Computed values

Formula & Symmetry & System & Method & Ionization energy [eV] \\
\hline
monoclinic HfO$_{2}$ & No. 14 & (0 0 1) surface, film thickness 7.9 Å & PW91 & 7.07 \\
In$_{2}$AlSbAs$_{2}$ & No. 156 & (11$\bar{2}$0) surface, film thickness 6.6 Å & HSE06 & 5.41 \\